We ran WC on Zn3Pt3Si2 (Pmmm) (under 4 GPa pressure) and found that its theoretical electronic band gap is 0.00 eV.
We ran PBE on InBAsSb (P3m1) and found that its K_0 is 62 GPa.
When W2In2BC (Amm2) is calculated with PBEsol, the density of states N(E) averaged over approximately E_F ± 0.2 eV is 0.468 states/eV per atom.
When rock-salt barium telluride is calculated with PBEsol, the arithmetic mean of the Voigt and Reuss shear moduli is 17.83 GPa, the VRH Young's modulus is 45.15 GPa, the elastic modulus C11 is 78.33 GPa, the elastic modulus C12 is 9.01 GPa and the elastic modulus C44 is 11.04 GPa.
When HgCdSTe (R3m) is calculated with PET-OMat-S (machine-learned potential), the atomic volume is 31.6 Å^3/atom.
We ran LDA on a sheet of MnSiS3 and found that its net magnetization is 0.48 Bohr magnetons per atom.
We ran GFN1-xTB (tight binding) on hcp copper (-2% (0001) biaxial strain) (remark: without LO-TO splitting) and found that its top zone-centre optical mode is 141 cm^-1.
When MnFe5 (P-3m1) (-1.5% biaxial strain in the (0001) plane) is calculated with r2SCAN, the density of states N(E) averaged over approximately E_F ± 0.2 eV is 0.514 states/eV per atom, the spin polarization near the Fermi level is 22.86 % and the largest single-site spin moment (m_max) is 2.383 μB.
When FeTaS4 (Cmmm) is calculated with PBE, the formation energy is -0.58 eV/atom.
We ran PBEsol on ThCr2Si2-type SrPd2Sb2 (+0.75% (001) biaxial strain) and found that its out-of-plane strain normal to (001) is -0.795 %.
We ran HSE06@PBE on WSeTe (P63mc) and found that its theoretical minimum vertical band gap is 1.932 eV.
We ran SevenNet-0 (machine-learned potential) on YNbO4 (P2/c) (started as Pc) and found that its formation energy is -3.13 eV/atom.